formula  symmetry  method  static relative permittivity
Lu2BiPO6  R3m  DFT (r2SCAN)  8.9